{"compound": "CI3F3Si", "space_group": "C2/m, No. 12", "system": "pressurized to 1.5 GPa", "method": "r2SCAN+D3(BJ)+SOC", "mh* (harmonic average over directions) [m₀]": 1.583}